Computed values

Task: estimate the rev-vdW-DF2 result for TaSeS (space group R3m, rhombohedral) ((2,2) superlattice).
Answer: calculated bandgap energy 0.0 eV
As measured, TaSeS (1T, P-3m1) has a band gap of 0 eV (a metal, no gap).

Task: estimate the LDA result for B4N2AsP (space group R3m, rhombohedral) ((1,1) superlattice).
Answer: volume 9 Å³ per atom

Q: What does PBE+D3(BJ) give for a sheet of BiSbSeTe2 (two layers, parallel, Te over Bi)?
A: The interlayer binding energy of the bilayer is 0.366 J m⁻².

Q: What does rev-vdW-DF2 give for SnPtSe4 (space group C2/m)?
A: The average distance from Se to its 3 nearest neighbors is 2.639 angstrom.

Task: estimate the PET-MAD-S 1.6 (machine-learned potential) result for SnZnCu2Se2S2 (space group P-4, tetragonal) ((2,2) superlattice).
Answer: bulk elastic modulus 65 GPa

Q: What does LDA give for an ultrathin sheet of niobium disulphide (180°-twisted bilayer, S-on-S stacking)?
A: The workfunction is 6.3 eV.

Q: What does PBEsol give for GaAlPt2Hf4 (space group Pmmm, orthorhombic) ((1,1) superlattice)?
A: The density of electronic states g(E) within roughly 0.4 eV on either side of the Fermi level is 0.822 states/eV per atom.

Task: estimate the PBE result for Mo2NbTaAs4 (space group Pm, monoclinic) ((1,1) superlattice).
Answer: ρ_calc 9.209 g/cm3, average distance from each atom to its closest neighbor 2.555 angstrom, length of lattice vector a 6.118 angstrom, b-axis length 3.455 angstrom, lattice parameter c 6.529 angstrom and lattice parameter β (conventional cell) 90.67 deg